Computed values

optB88-vdW//rev-vdW-DF2 predicts that adsorbed CH3CHC on Ir(211) (remark: the same calculation in rev-vdW-DF2 missed its lab check) has an E_f (vs. CH4(g), H2(g)) of 1.81 eV. PBEsol on r²SCAN geometries predicts that Ru_Zr in hexagonal zirconium boride (space group P6/mmm) (remark: not checked against measurements; may not be converged with the cell's size) has a solution energy of Ru relative to bulk Ru and bulk Zr of 4.54 eV. HSE06 hybrid DFT gives the F_i–P_Ge center in α-germanium (exp. lattice, q = 0, C3v) (remark: the cell may be too small) a shortest defect bond length d_F-Ge from a single-k-point calculation in the 64-site supercell of 2.050 Å and a mean bond length d_P–Ge from the defect P to its 3 nearest Ge atoms (64-atom host supercell, 1×1×1 k-mesh) of 2.405 Å. RPBE + dilute-defect thermodynamics predicts that Rh_Al in cubic rhodium aluminide (space group Pm-3m) (remark: not checked against measurements) has an apparent defect formation energy at 300 °C, stoichiometric composition of 2.29 eV, an apparent activation energy of defect formation at 300 °C for a 0.2 at.% Al excess of 3.81 eV and an apparent activation energy of defect formation at 300 °C for a 0.2 at.% Rh excess of 0.78 eV. r2SCAN meta-GGA predicts that an O atom (bonded to 2 In and 1 Ga; 3.21 Å from the defect) at interstitial H (charge -1; as H on metal; nearest metals In at 1.7 Å, In at 3.1 Å, In at 3.2 Å, Ga at 3.4 Å and Ga at 3.5 Å) in non-crystalline In–Ga–Zn oxide with [In]:[Ga]:[Zn] = 2:2:1 (remark: not checked against measurements; a learned potential made the glass; usually not the lowest form at this charge; includes a lasting rearrangement of the glass; without the cell's charged background, about 0.2 eV higher per unit of positive charge; with the core hole its sign may differ) has an initial-state chemical shift of the O 1s binding energy from its mean in the defect-free film of -0.11 eV and a ΔE_B(O 1s, initial state) with respect to the same site in the defect-free cell of 0.08 eV. r2SCAN meta-GGA gives a Ga atom (bonded to 5 O; to 4 O without the defect; 3.75 Å from the defect) at interstitial H (charge -1; as a hydroxyl; nearest metals Zn at 2.6 Å, In at 2.7 Å, In at 2.7 Å, Ga at 3.0 Å and Ga at 3.3 Å) in low-density amorphous InGaZnO4 (5.24 g/cm³) (remark: such values missed their lab check; a learned potential made the glass; metals trap two of the electrons, and in HSE06 such forms are almost never as stable as charge +1; includes a lasting rearrangement of the glass) a quadrupole interaction constant C_Q of the ⁷¹Ga nucleus of 16.1 MHz and an electric field gradient asymmetry parameter of 0.23. ωB97M-V//ωB97X-D3(BJ) gives the dissociation of IrI4⁻ into IrI3⁻ and I in the gas phase (remark: not checked against measurements; a ground state's spin is unsure) an energy change on dissociation at 0 K of 2.03 eV. scalar-relativistic ωB97M-V predicts that the silicon–barium neutral-atom pair in isolation (lowest state found, impact parameter b = 0, vs. E_cm) (remark: not checked against measurements) has an apsis of the collision at 1000 eV of 0.565 Å and an apsis of the collision at 3000 eV of 0.3795 Å. transition-state theory on optB88-vdW//r²SCAN+rVV10 gives bis(ethylcyclopentadienyl)ruthenium adsorbed on a full inhibitor layer of (dimethylamino)trimethylsilane (bound by SiMe3(NMe2) → SiC5H14N* + ½ H2; 2.0 per nm²) on bare Mo(110) (1.54 nm² cell) (remark: not checked against measurements; the adsorbed precursor has a lower state, perhaps behind a barrier; with estimated vibrations) an activation energy of non-dissociative desorption at 250 °C (Arrhenius) of 0.83 eV, a base-10 logarithm of the rate constant for desorption of the intact molecule in s⁻¹ at 150 °C of 8.3, a base-10 logarithm of the rate constant for desorption of the intact molecule in s⁻¹ at 250 °C of 10.2 and a base-10 logarithm of the rate constant for desorption of the intact molecule in s⁻¹ at 350 °C of 11.5. DFT-LDA predicts that monoclinic P21/c ZrO2 co-doped with Sc (3.12%) and Nb (3.12%) on the cation sublattice (unstressed, disorder represented by a single Zr30ScNbO64 quasirandom cell) (remark: not checked against measurements) has a pseudocubic lattice parameter, shortest axis of 5.077 Å, a middle pseudocubic lattice parameter of 5.174 Å and a longest edge of the pseudocubic cell of 5.233 Å. harmonic transition-state theory on RPBE//rev-vdW-DF2 gives the reaction RuCp2* → Ru(cyclo[CCHCHCHCH])(Cp)* + H* on Ru(0001) (remark: the reactant is unbound in this method, so this means little) a log10(k_1/s⁻¹), forward step, T = 200 °C of 11.5, a log10(k_1/s⁻¹), forward step, T = 300 °C of 11.7 and a log10(k_1/s⁻¹), forward step, T = 400 °C of 11.9. r²SCAN on HSE06 geometries predicts that the Va_N–Ge_Si center in β-trisilicon tetranitride (space group P63/m) (charge -2, spin 1/2, on the N site with 3 Si at a mean 1.74 Å, about Cs symmetry, nucleus: Si with 4 N at 1.72 to 1.75 Å, 5.16 Å from the atom with the most spin, mean of 2 alike) has a net spin within the atom's Voronoi cell of 0.007 electrons. ωB97X-D3(BJ) predicts that gaseous RuI2(CO)4 (name: tetracarbonyldiiodoruthenium) has a vibrational zero-point energy of 0.986 eV. ωB97M-V/SMD//B3LYP-D4 predicts that the first transition state in the aqueous cleavage of the B-O bond of [B(OH)2F-OSiH3]⁻ (a cluster model of borosilicate glass) by acid hydrolysis with H3O⁺ (3 further explicit waters, etchant at 1 mol/L, dissociative path; at this point: B-O breaks) has a B-O WBO (bond to leaving group) of 0.28, an intrinsic atomic orbital partial charge on the central boron atom of 0.99 e and an IAO atomic charge on the departing O atom of -0.83 e. r²SCAN+rVV10 predicts that one Sr atom on free-standing pristine monolayer 1T-ZrS2 (where it lands) has a Sr Bader charge of 1.57 e and a d_min(Sr–S) of 2.75 Å. collision-limit rate theory on ωB97M-V//ωB97X-D3(BJ) gives the gas-phase ligand exchange SiH3N(CH3)2 + AlI3 → SiH3I + Al(N(CH3)2)I2 (remark: not checked against measurements; no saddle was found, and the real rate may be far lower; the pair may be trapped as a complex) a common logarithm of an upper bound on the second-order rate coefficient in cm³ molecule⁻¹ s⁻¹ at 100 °C in the infinite-pressure limit of -11.9, a common logarithm of an upper bound on the second-order rate coefficient in cm³ molecule⁻¹ s⁻¹ at 200 °C in the infinite-pressure limit of -11.5, a common logarithm of an upper bound on the second-order rate coefficient in cm³ molecule⁻¹ s⁻¹ at 300 °C in the infinite-pressure limit of -11.2 and a common logarithm of an upper bound on the second-order rate coefficient in cm³ molecule⁻¹ s⁻¹ at 400 °C in the infinite-pressure limit of -11.0.